First-principles data

Calculations on tetragonal B2BeIrRh (space group P4/nmm) with r2SCAN yield a ΔHf of -0.4 eV atom⁻¹.
With LDA, we obtain for cubic H6MgNaRh (space group F-43m) a ΔHf of -0.5 eV atom⁻¹.
Calculations on tetragonal AlP (space group P42/mnm) with r2SCAN yield a ΔHf of -0.7 eV atom⁻¹. Measurements on AlP (zincblende, F-43m) find a formation enthalpy of -164.4 kJ/mol (298.15 K).
Calculations on hexagonal Bi2Po2S3Ti2 (space group P-6m2) with LDA yield a ΔHf of -0.8 eV atom⁻¹.
With r2SCAN+rVV10, we obtain for tetragonal ordered Ta0.5Nb2.5Te2 (space group P4mm) a ΔHf of -0.4 eV atom⁻¹.
Calculations on pyroxene CaGe2O6Zn with r2SCAN yield a ΔHf of -2.2 eV atom⁻¹.
Calculations on BaSrZn (space group I4mm) with PBE yield a ΔHf of -0.1 eV atom⁻¹.
Calculations on hexagonal BKOS (space group P-6) with LDA yield a ΔHf of -1.7 eV atom⁻¹.
With r2SCAN+rVV10, we obtain for rhombohedral KO2Sc (space group R-3m) a ΔHf of -3.1 eV atom⁻¹.
With r2SCAN+rVV10, we obtain for monoclinic AuCdClSe (space group C2/m) a ΔHf of -0.6 eV atom⁻¹.
With r2SCAN, we obtain for tetragonal Al2Li2Si (space group I41/amd) a ΔHf of -0.2 eV atom⁻¹.
Calculations on orthorhombic CaPdSr (space group Pnma) with PBE yield a ΔHf of -0.5 eV atom⁻¹.